DFT results

Task: estimate the r2SCAN+rVV10 result for the reaction Nb-O + H2S → Nb-SH + H-O of one molecule with one Nb-O bond in amorphous phase of Nb2O5 (at one 2.01 Å bond picked as typical, with the attacked Nb bonded to 5 O, and the leaving O to 2 Nb at an angle of 141° to the bond, at the transition state) (remark: a learned potential made the glass; the attacked bond doesn't fully break).
Answer: Bader charge on the attacked Nb atom 2.77 e, Bader charge of the leaving oxygen -1.16 e, Bader charge of the molecule-derived S -0.36 e and transferred-H Bader charge 0.45 e